Computed values

With DFT-HSE06, we obtain for a Bi atom occupying a Sr lattice site (BiSr) in cubic TiSrO₃ (Pm3̄m) (remark: a further charge may be stable) a highest stable charge of 1 e and a lowest stable charge of 0.00 e.
Calculations on W on In's site in InAlP2 (P-4m2) with DD-RSH-CAM (remark: a charge may not be stable) yield a highest stable charge of 2 e.
Calculations on a Be atom occupying a Ga lattice site (BeGa) in zinc-blende GaP with DD-RSH-CAM (remark: this method missed its lab check) yield a highest stable charge of 0.00 e and a lowest stable charge of -1 e.
Calculations on a Cr atom occupying an Y lattice site (CrY) in rhombohedral YOF (R3̄m) with r²SCAN with HSE06 band edges (remark: the carriers may be the host's own; a charge may not be stable; this method missed its lab check) yield a highest stable charge of 3 e.
Calculations on a Bi atom occupying a S lattice site (BiS) in stibnite Sb₂S₃ (Pnma) (on the 4c site with 3 Sb neighbours at a mean 2.75 Å) with r²SCAN+rVV10 with HSE06 band edges (remark: a charge may not be stable; this method missed its lab check) yield a highest stable charge of 7 e.
With DFT-HSE06, we obtain for a N interstitial defect (Nᵢ) in ordered Ga₀.₂₅Al₀.₇₅P (P4̄3m) (an ordered alloy) (remark: a lower state may be missing; a charge may not be stable; this method missed its lab check) a highest stable charge of 2 e.
With r²SCAN+rVV10 with HSE06 band edges, we obtain for a Ni interstitial defect (Niᵢ) in rhombohedral Bi₂Te₃ (R3̄m) (remark: a lower state may be missing; a charge may not be stable; this method missed its lab check) a highest stable charge of 2 e.
With DD-RSH-CAM, we obtain for interstitial Ru in GaAlSb2 (P-4m2) (an ordered alloy) (remark: a lower state may be missing; a charge may not be stable; this method missed its lab check) a highest stable charge of 1 e and a lowest stable charge of 0.00 e.
With DD-RSH-CAM, we obtain for a K atom occupying a Zr lattice site (KZr) in ordered Hf₀.₅Zr₀.₅O₂ (P1̄) (an ordered alloy) (remark: a further charge may be stable) a highest stable charge of 1 e and a lowest stable charge of -3 e.
With DD-RSH-CAM, we obtain for a Cu interstitial defect (Cuᵢ) in rutile GeO₂ (P4₂/mnm) (remark: a lower state may be missing; a further charge may be stable; this method missed its lab check) a highest stable charge of 3 e and a lowest stable charge of 0.00 e.
With DFT-HSE06, we obtain for Br on N's site in ScAl7N8 (Cm) (an ordered alloy, on the 2a site with 4 Al neighbours at a mean 1.94 Å) a highest stable charge of 2 e.
With DFT-HSE06, we obtain for an Ar interstitial defect (Arᵢ) in FeSi-type RuSi (remark: a lower state may be missing; the carriers may be the host's own; a charge may not be stable; a further charge may be stable; this method missed its lab check) a highest stable charge of 2 e.
With DFT-HSE06, we obtain for a Pd atom occupying a Si lattice site (PdSi) in zircon (ZrSiO₄) a highest stable charge of 1 e and a lowest stable charge of -4 e.
Calculations on a Ru atom occupying a Zn lattice site (RuZn) in sphalerite (ZnS) with DD-RSH-CAM yield a highest stable charge of 2 e and a lowest stable charge of -1 e.
Calculations on a Pb atom occupying a Sb lattice site (PbSb) in BiSbTe₃ (P2/m) (an ordered alloy) with r²SCAN+rVV10 with HSE06 band edges (remark: this method missed its lab check) yield a highest stable charge of 0.00 e and a lowest stable charge of -1 e.
Calculations on interstitial Mg in zinc-blende CdTe (F-43m) with DFT-HSE06 (remark: a further charge may be stable; a lower state may be missing; this method missed its lab check) yield a highest stable charge of 2 e and a lowest stable charge of 0.00 e.
With DD-RSH-CAM, we obtain for a La atom occupying a C lattice site (LaC) in Si₂CN₄ (Aea2) (remark: a further charge may be stable; this method missed its lab check) a highest stable charge of 3 e.
With DFT-HSE06, we obtain for a Re atom occupying a Cd lattice site (ReCd) in wurtzite CdS a highest stable charge of 3 e and a lowest stable charge of 0.00 e.
Calculations on Ca on In's site in wurtzite InN (P63mc) with DD-RSH-CAM (remark: a further charge may be stable; this method missed its lab check) yield a highest stable charge of 0.00 e and a lowest stable charge of -1 e.
With DFT-HSE06, we obtain for an Au interstitial defect (Auᵢ) in normal spinel Al₂MgO₄ (remark: a lower state may be missing; a charge may not be stable; the carriers may be the host's own; this method missed its lab check) a highest stable charge of 5 e.
Calculations on Ge on Mg's site in MgZn3Se4 (P-43m) (an ordered alloy) with DD-RSH-CAM yield a highest stable charge of 2 e and a lowest stable charge of 0.00 e.
With r²SCAN with HSE06 band edges, we obtain for Li on Pb's site in tetragonal PbTiO3 (P4mm) (remark: this method missed its lab check) a highest stable charge of 0.00 e and a lowest stable charge of -1 e.
Calculations on Na on Ge's site in zinc-blende GeSi (F-43m) with DFT-HSE06 yield a highest stable charge of 1 e.
Calculations on a Pd atom occupying a Pb lattice site (PdPb) in ordered PbZr₀.₅Ti₀.₅O₃ (R3m) (on the 3a site with 9 O neighbours at a mean 2.77 Å) with DD-RSH-CAM (remark: a lower state may be missing) yield a highest stable charge of 2 e and a lowest stable charge of -2 e.